Computed values

HSE06 on r2SCAN geometries predicts that an O atom (bonded to 1 In, 1 Ga and 1 Zn; 3.32 Å from the defect) at an O vacancy (charge +2; the missing O was bonded to 1 In, 1 Ga and 1 Zn; nearest metals In at 2.2 Å, Zn at 2.7 Å, Ga at 2.8 Å, Zn at 3.0 Å and Zn at 3.2 Å) in a-InGaZnO$_{4}$ at a low density of 5.24 g/cm³ (remark: such values missed their lab check; a learned potential made the glass) has a quadrupole coupling C_Q of ¹⁷O of 4.82 MHz.